Computed values

Crystal, Space group, Theory, Result
tellurium (Te), "P63mc, no. 186", r²SCAN + spin-orbit coupling, valence spin splitting 50 meV; valence spin splitting coefficient α 0.91 eV Å; conduction spin splitting 17 meV
RbTlSe2O8, "R-3, no. 148", r2SCAN, nearest neighbours (Se–O) 1.62 Å; nearest neighbours (Tl–O) 2.25 Å; nearest neighbours (Rb–O) 3.06 Å
CuC10O2N2H8S2, "P-1, no. 2", r²SCAN+rVV10, mean electron effective mass 11.00 electron masses
K2RuBr2Cl4, Fmmm, r²SCAN+rVV10, energy above hull 3 meV/atom; cohesive energy 3.26 eV/atom; density 3.34 g/cm³
Rb4Cd2PbGe, Amm2, r2SCAN, volume 40.3 Å³ per atom
V2FeS4, "C2/m, no. 12", HSE06, calculated band gap 1.16 eV
BiFePtO6, P-31c, r²SCAN+U, states at the Fermi level per eV per atom of its element (Bi 6s) 0.010; states at the Fermi level per eV per atom of its element (Bi 6p) 0.003; states at the Fermi level per eV per atom of its element (Fe 3d) 0.025; states at the Fermi level per eV per atom of its element (Pt 5d) 0.17; states at the Fermi level per eV per atom of its element (O 2p) 0.071
Sr2CrUO6, P21/c, r²SCAN+U, formation energy -3.22 eV per atom